r²SCAN with independent particles and HSE06's gap, where absorption reaches 1 per μm predicts that Br2 O5 Sb4 [No. 14] (remark: by direct transitions alone, 0.52 eV above the indirect gap) has a photon energy at α = 1 × 10⁴ cm⁻¹ of 3.77 eV.
r²SCAN+rVV10 with independent particles and r²SCAN+rVV10's gap, where absorption reaches 1 per μm gives InOBr [Pmmn] (remark: by direct transitions alone, 0.27 eV above the indirect gap) a photon energy at α = 1 × 10⁴ cm⁻¹ of 2.95 eV.
an independent-particle absorption spectrum (r²SCAN+rVV10, shifted to HSE06's gap) gives Nb1 Rb1 S3 [No. 186] a photon energy at α = 1 × 10⁴ cm⁻¹ of 1.50 eV, an ε∞ (IPA) of 7.31, a polarization anisotropy of the absorption onset of 0.30 eV and a theoretical absorption onset relative to the band gap of 0.62 eV.
an independent-particle absorption spectrum (r²SCAN+rVV10, shifted to HSE06's gap) gives γ-PdCl2 (remark: by direct transitions alone, 0.64 eV above the indirect gap) a photon energy at α = 1 × 10⁴ cm⁻¹ of 2.73 eV.
r²SCAN+rVV10 with independent particles and r²SCAN+rVV10's gap, where absorption reaches 1 per μm predicts that Ge3 I1 Sb1 Te4 [No. 156] (gap: own, wavelength: 589, thickness: 500) (remark: by direct transitions alone, 0.03 eV above the indirect gap) has a photon energy at α = 1 × 10⁴ cm⁻¹ of 0.25 eV.
r²SCAN+rVV10 with independent particles and HSE06's gap, where absorption reaches 1 per μm gives ordered In0.25Ga0.75Se [No. 160] a photon energy at α = 1 × 10⁴ cm⁻¹ of 1.76 eV.
r²SCAN with independent particles and HSE06's gap, where absorption reaches 1 per μm gives Ca3 Li1 N4 Nb1 [No. 2] (gap: HSE06, wavelength: 800, thickness: 500) (remark: by direct transitions alone, 0.18 eV above the indirect gap) a photon energy at α = 1 × 10⁴ cm⁻¹ of 3.32 eV.
r²SCAN with independent particles and HSE06's gap, where absorption reaches 1 per μm predicts that Cd1 Na3 O6 Tc1 [No. 5] has a photon energy at α = 1 × 10⁴ cm⁻¹ of 2.18 eV.
r²SCAN+rVV10 with independent particles and HSE06's gap, where absorption reaches 1 per μm gives Li3 S4 V1 [No. 121] (remark: by direct transitions alone, 0.18 eV above the indirect gap) a photon energy at α = 1 × 10⁴ cm⁻¹ of 2.80 eV.
r²SCAN+rVV10 with independent particles and r²SCAN+rVV10's gap, where absorption reaches 1 per μm predicts that ordered Ga0.5Al0.5Sb [No. 160] has a photon energy at α = 1 × 10⁴ cm⁻¹ of 0.87 eV.
r²SCAN with independent particles and HSE06's gap, where absorption reaches 1 per μm predicts that NbOBr2F [Imm2] (gap: HSE06, wavelength: 589, thickness: 500) has a photon energy at α = 1 × 10⁴ cm⁻¹ of 2.76 eV.
an independent-particle absorption spectrum (r²SCAN, shifted to HSE06's gap) gives As2 Be1 K2 Rb2 [No. 166] (remark: by direct transitions alone, 0.85 eV above the indirect gap) a photon energy at α = 1 × 10⁴ cm⁻¹ of 2.35 eV.